Ni$_5$GeAs (No. 123) | HSE06 | electronic density of states near the Fermi level (within about 0.2 eV) 0.345 states/eV per atom
CaAu$_2$Sn$_7$ (No. 139), ε = +2.25% along [001], all other strain components zero | r²SCAN | electronic density of states near the Fermi level (within about 0.2 eV) 0.404 states/eV per atom | σ (uniaxial, tension positive) 1.690 GPa
Pd$_3$S (No. 63), +2% biaxial strain parallel to (010), zero out-of-plane strain | r2SCAN-L | electronic density of states near the Fermi level (within about 0.2 eV) 0.426 states/eV per atom
Y$_4$Au$_3$Zn (No. 123), under biaxial strain of -2% in the (001) plane | HSE06 | electronic density of states near the Fermi level (within about 0.2 eV) 0.483 states/eV per atom | half-trace of the in-plane stress tensor (compression negative) -2.917 GPa
PtPdGeSi (Pm), +1% uniaxial strain along [001] | GGA-PBEsol | electronic density of states near the Fermi level (within about 0.2 eV) 0.261 states/eV per atom | strain energy 0.730 meV/atom | σ (uniaxial, tension positive) 1.398 GPa
lead tin mercury telluride Pb2SnHgTe4 (P2/m, #10) | MS1 | electronic density of states near the Fermi level (within about 0.2 eV) 0.269 states/eV per atom
Fe$_2$CoAl$_2$Ga$_2$ (No. 69), under biaxial strain of -1.5% in the (001) plane | AM05 | electronic density of states near the Fermi level (within about 0.2 eV) 0.443 states/eV per atom
Ta$_5$Mn (No. 65), -4.5% biaxial strain parallel to (001), zero out-of-plane strain | SCAN+rVV10 | electronic density of states near the Fermi level (within about 0.2 eV) 0.865 states/eV per atom
IrTeBr (No. 59) | r2SCAN+D3(BJ) | electronic density of states near the Fermi level (within about 0.2 eV) 0.135 states/eV per atom
Ni$_3$Sn (No. 139) | LDA | electronic density of states near the Fermi level (within about 0.2 eV) 0.623 states/eV per atom | average v$_F$ 4.074 10⁵ m/s
MgSc$_2$Rh (No. 123) | HSE06 (remark: doubtful) | electronic density of states near the Fermi level (within about 0.2 eV) 0.525 states/eV per atom | average v$_F$ 3.822 10⁵ m/s
MnNi$_5$Al$_4$ (No. 123) | LDA | electronic density of states near the Fermi level (within about 0.2 eV) 0.540 states/eV per atom | DOS spin polarization near E$_F$ -11.50 % | largest local spin magnetic moment μ$_{spin}$ 3.198 μB
Mn$_3$Co (No. 194) | rMS-RPBEl | electronic density of states near the Fermi level (within about 0.2 eV) 1.124 states/eV per atom
ordered Cs$_{0.5}$Li$_{0.5}$Hg$_2$Bi (No. 156), same cell size and shape as CsNa$_4$LiBi$_2$ | r²SCAN | electronic density of states near the Fermi level (within about 0.2 eV) 0.381 states/eV per atom
MnNiS$_2$ (No. 115) | HSE06 | electronic density of states near the Fermi level (within about 0.2 eV) 0.246 states/eV per atom | average v$_F$ 6.512 10⁵ m/s
alpha-Cr, under biaxial strain of +1% in the (001) plane | OFR2 | electronic density of states near the Fermi level (within about 0.2 eV) 0.665 states/eV per atom | average v$_F$ 5.362 10⁵ m/s | strain energy 3.981 meV/atom | half-trace of the in-plane stress tensor (compression negative) 5.792 GPa
ZrPt$_6$Al (No. 123) | GGA-PBEsol | electronic density of states near the Fermi level (within about 0.2 eV) 0.500 states/eV per atom | shear modulus (VRH average) 100.2 GPa | E$_{VRH}$ 265.1 GPa | C11 345.2 GPa | C12 199.7 GPa | C13 202.0 GPa
B2CEr (Pmma, #51) | HSE06 | electronic density of states near the Fermi level (within about 0.2 eV) 0.197 states/eV per atom | DOS spin polarization near E$_F$ -2.16 % | largest local spin magnetic moment μ$_{spin}$ 2.982 μB
IrSn8 (P-62m) | SG4 | electronic density of states near the Fermi level (within about 0.2 eV) 0.481 states/eV per atom
BaCuSn2 (Cmcm) | GAM | electronic density of states near the Fermi level (within about 0.2 eV) 0.466 states/eV per atom
Pt$_2$Pd$_3$Si$_4$ (No. 156), same cell size and shape as Pt$_2$Ni$_3$Si$_4$ | r²SCAN | electronic density of states near the Fermi level (within about 0.2 eV) 0.361 states/eV per atom
ordered Ta$_{1.5}$Nb$_{0.5}$WAg (No. 25), under 3 GPa | GGA-PBEsol | electronic density of states near the Fermi level (within about 0.2 eV) 0.821 states/eV per atom
Cr$_2$Hf$_2$C$_3$ (No. 160), under biaxial strain of +2% in the (10-10) plane | r²SCAN (remark: doubtful: the average over energy may be far from the value at the Fermi level itself, and can even change the other way) | electronic density of states near the Fermi level (within about 0.2 eV) 0.259 states/eV per atom
Mo$_4$Ag (No. 87) | HISS | electronic density of states near the Fermi level (within about 0.2 eV) 0.707 states/eV per atom
Ag$_3$Pd$_5$ (No. 8) | HSE06 | electronic density of states near the Fermi level (within about 0.2 eV) 0.563 states/eV per atom
ZnGeTe$_2$ (No. 123) | TASK | electronic density of states near the Fermi level (within about 0.2 eV) 0.196 states/eV per atom | average v$_F$ 6.044 10⁵ m/s
ScNbMnFe (No. 131) | PBEsol+SOC | electronic density of states near the Fermi level (within about 0.2 eV) 0.955 states/eV per atom | largest local spin magnetic moment μ$_{spin}$ 0.378 μB | largest single-atom μ$_{orb}$ (magnitude) 0.015 μB
CaScSeS (No. 160), same cell size and shape as CaYSeS | HSE06 | electronic density of states near the Fermi level (within about 0.2 eV) 0.392 states/eV per atom | average v$_F$ 5.446 10⁵ m/s
Sr$_2$PdPtAu$_2$Al$_4$ (No. 38), same cell size and shape as Ca$_2$PdPtAu$_2$Al$_4$ | HSE06 | electronic density of states near the Fermi level (within about 0.2 eV) 0.419 states/eV per atom
Ta$_5$Sn (No. 65) | r²SCAN | electronic density of states near the Fermi level (within about 0.2 eV) 0.627 states/eV per atom
CuAg2N (C2/m), on the lattice of CuAg2O | LDA+U | electronic density of states near the Fermi level (within about 0.2 eV) 0.451 states/eV per atom
Mg$_3$LaY$_2$Ag$_3$ (No. 38) | PBEsol+SOC | electronic density of states near the Fermi level (within about 0.2 eV) 0.854 states/eV per atom